{"formula": "pristine Ir(111)", "case": "surface Ir atom (bonded to 9 Ir, and to C and Mo of the adsorbate; 0.2 Å above the adsorbate-free surface's top heavy atom) beside reacted Mo(CO)6 (split into C4MoO4 (on Ir) and 2 × CO (on Ir)), θ = 0.98 nm⁻²", "xc": "PBEsol ΔSCF on r2SCAN+rVV10 geometries", "remark": "its lab check passed, but had no case like this; other products may be lower", "Ir 4f7/2 BE (vs. E_F, one-point calibration to experiment) [eV]": 60.64, "iridium 4f7/2 core-electron binding energy shift (ΔCEBE) from the same level in the substrate [eV]": -0.17}